Computed values

crystal & case & method & remark & result \\
\hline
clean m-HfO$_2$(-111) & one impact of a neutral 25 eV Ne atom, incident along the normal, aimed at a point 0.1 Å from the highest Hf atom, on a line that passes 1.69 Å from O at the top and 0.10 Å from Hf 0.9 Å below the top, slab at 0 K, depths below the host's highest atom, negative above it & r2SCAN molecular dynamics & one trajectory, not a mean & kinetic energy of the projectile (at 0.8 fs) 25.01 eV; kinetic energy of the projectile (at 5 fs) 25.00 eV; kinetic energy of the projectile (at 9.2 fs) 24.87 eV; kinetic energy of the projectile (at 13.5 fs) 23.46 eV; kinetic energy of the projectile (at 19.2 fs) 1.97 eV; kinetic energy of the projectile (at 20 fs) 0.24 eV \\
initially bare Si(100), with buckled dimers (p(2×2)), after adding 13.5 F per nm² & one impact of a neutral 50 eV Ar atom, incident at 75° from the normal, on a line that passes 1.42 Å from F 0.9 Å above the top and 1.69 Å from F 0.3 Å above the top, slab at 0 K, depths below the host's highest atom, negative above it & r2SCAN molecular dynamics & one trajectory, not a mean & kinetic energy of the projectile (at 26 fs) 49.27 eV; kinetic energy of the projectile (at 30.2 fs) 49.45 eV; kinetic energy of the projectile (at 40.5 fs) 44.69 eV; kinetic energy of the projectile (at 56.5 fs) 44.86 eV; kinetic energy of the projectile (at 87.4 fs) 44.71 eV; kinetic energy of the projectile (at 118.2 fs) 45.11 eV \\
bare W(100) surface & one impact of a neutral 25 eV He atom, θ = 0° from the surface normal, impact parameter b = 0.81 Å (W, top layer) and 1.67 Å (W, depth 1.5 Å), T$_{slab}$ = 0 K, depth = 0 at the topmost host atom, negative above & r2SCAN molecular dynamics & one trajectory, not a mean & kinetic energy of the projectile (at 12.5 fs) 20.84 eV; kinetic energy of the projectile (at 14.6 fs) 19.05 eV; kinetic energy of the projectile (at 22.4 fs) 11.49 eV; kinetic energy of the projectile (at 27.5 fs) 0.29 eV; kinetic energy of the projectile (at 30.2 fs) 8.65 eV; kinetic energy of the projectile (at 41.2 fs) 16.45 eV \\
clean Si$_{0.5}$Ge$_{0.5}$(100) with the p(2×2) buckled-dimer reconstruction & one impact of a neutral 50 eV Ar atom, incident at 75° from the normal, on a line that passes 1.98 Å from Ge at the top and 1.95 Å from Si 0.9 Å below the top, slab at 0 K, depths below the host's highest atom, negative above it & r2SCAN molecular dynamics & one trajectory, not a mean & kinetic energy of the projectile (at 0.8 fs) 50.02 eV; kinetic energy of the projectile (at 5 fs) 49.95 eV; kinetic energy of the projectile (at 9.2 fs) 49.62 eV; kinetic energy of the projectile (at 13.4 fs) 48.67 eV; kinetic energy of the projectile (at 17.7 fs) 47.26 eV; kinetic energy of the projectile (at 22 fs) 46.75 eV \\
bare Pt(111) surface & one impact of a neutral 6.8 eV Xe atom, θ$_i$ = 45° from the normal, impact parameters b$_1$ = 1.53 Å and b$_2$ = 1.54 Å (both top-layer Pt), T$_s$ = 0 K, depth = 0 at the topmost host atom, negative above & r2SCAN molecular dynamics & one trajectory, not a mean & kinetic energy of the projectile (at 117.6 fs) 3.87 eV; kinetic energy of the projectile (at 134.5 fs) 3.50 eV; kinetic energy of the projectile (at 190.3 fs) 3.96 eV; kinetic energy of the projectile (at 243.3 fs) 4.19 eV; kinetic energy of the projectile (at 295.6 fs) 4.19 eV; kinetic energy of the projectile (at 348.1 fs) 4.14 eV \\
bare Mo(110) surface & one impact of a neutral 25 eV Ar atom, θ = 0° from the surface normal, impact parameter b = 0.87 Å (Mo, top layer) and 0.84 Å (Mo, depth 2.1 Å), T$_{slab}$ = 0 K, depth = 0 at the topmost host atom, negative above & r2SCAN molecular dynamics & one trajectory, not a mean & kinetic energy of the projectile (at 1.2 fs) 25.03 eV; kinetic energy of the projectile (at 7.1 fs) 25.00 eV; kinetic energy of the projectile (at 13 fs) 24.80 eV; kinetic energy of the projectile (at 19 fs) 23.77 eV; kinetic energy of the projectile (at 25.3 fs) 16.90 eV; kinetic energy of the projectile (at 30 fs) 7.44 eV \\
graphite (0001) & one impact of a neutral 14 eV Ar atom, θ$_i$ = 60° from the normal, impact parameters b$_1$ = 1.74 Å and b$_2$ = 1.03 Å (both top-layer C), T$_s$ = 0 K, depth = 0 at the topmost host atom, negative above & r2SCAN molecular dynamics & one trajectory, not a mean & kinetic energy of the projectile (at 43.7 fs) 10.59 eV; kinetic energy of the projectile (at 51.1 fs) 9.74 eV; kinetic energy of the projectile (at 70.3 fs) 9.42 eV; kinetic energy of the projectile (at 89.6 fs) 9.42 eV; kinetic energy of the projectile (at 108.9 fs) 9.46 eV; kinetic energy of the projectile (at 128.1 fs) 9.46 eV \\
a-SiO$_2$ surface at a free OH coverage of 1.4 per nm² & one impact of a neutral 25 eV Ar atom, incident along the normal, aimed at a point 0.1 Å from the highest Si atom, on a line that passes 1.28 Å from O at the top and 1.96 Å from H 0.1 Å above the top, slab at 0 K, depths below the host's highest atom, negative above it & r2SCAN molecular dynamics & one trajectory, not a mean; a learned potential made the glass & kinetic energy of the projectile (at 1.2 fs) 25.01 eV; kinetic energy of the projectile (at 7.1 fs) 24.85 eV; kinetic energy of the projectile (at 13.1 fs) 23.54 eV; kinetic energy of the projectile (at 19.4 fs) 18.12 eV; kinetic energy of the projectile (at 28.3 fs) 5.20 eV; kinetic energy of the projectile (at 49.3 fs) 2.55 eV \\
bare Cu(111) surface & one impact of a neutral 5 eV O atom, arriving at 90° to the surface plane, directed at a point 0.1 Å from the highest copper atom, line of approach 0.10 Å from top Cu and 1.36 Å from Cu 2.1 Å down from the top, target at 0 K, as the force on the impinging particle reaches its maximum & r2SCAN molecular dynamics & the total energy wasn't well conserved; one trajectory, not a mean & kinetic energy of the projectile 0.25 eV \\
rearranged amorphous Si$_3$N$_4$ with NH$_2$ and NH groups & one impact of a neutral 15 eV Ar atom, incident at 90° to the surface plane, undeflected path 1.12 Å from N and 0.41 Å from Si, respectively 4.2 and 5.2 Å beneath the highest host atom, depth positive below that atom, target temperature 0 K & r2SCAN molecular dynamics & the total energy wasn't well conserved; one trajectory, not a mean; a learned potential made the glass & kinetic energy of the projectile (at 47.8 fs) 9.44 eV; kinetic energy of the projectile (at 50.8 fs) 7.75 eV; kinetic energy of the projectile (at 95.8 fs) 2.51 eV; kinetic energy of the projectile (at 157.3 fs) 1.80 eV; kinetic energy of the projectile (at 194.8 fs) 2.56 eV; kinetic energy of the projectile (at 245.8 fs) 2.88 eV \\
one-layer-thick 2D MoS$_2$ & one impact of a neutral 15 eV Ar atom, incident along the normal, aimed at a point 0.1 Å from the highest atom, which is S, on a line that passes 0.10 Å from S at the top and 1.73 Å from Mo 1.6 Å below the top, slab at 0 K, depths below the host's highest atom, negative above it & r2SCAN molecular dynamics & one trajectory, not a mean & kinetic energy of the projectile (at 1.3 fs) 15.01 eV; kinetic energy of the projectile (at 8.9 fs) 14.91 eV; kinetic energy of the projectile (at 16.7 fs) 13.88 eV; kinetic energy of the projectile (at 25.1 fs) 8.78 eV; kinetic energy of the projectile (at 29.4 fs) 4.99 eV; kinetic energy of the projectile (at 56.8 fs) 0.18 eV \\
bare Ru(0001) surface & one impact of a neutral 25 eV F atom, impact along the surface normal, target point offset 0.1 Å from the highest Ru, initial lateral distances 0.10 Å to top Ru and 1.48 Å to subsurface Ru (2.0 Å deep), substrate temperature 0 K, depths referenced to the highest host atom, positive inward & r2SCAN molecular dynamics & one trajectory, not a mean & kinetic energy of the projectile (at 0.5 fs) 27.01 eV; kinetic energy of the projectile (at 4.3 fs) 28.39 eV; kinetic energy of the projectile (at 8 fs) 28.12 eV; kinetic energy of the projectile (at 12.4 fs) 1.35 eV; kinetic energy of the projectile (at 14.6 fs) 6.24 eV; kinetic energy of the projectile (at 20.1 fs) 14.60 eV \\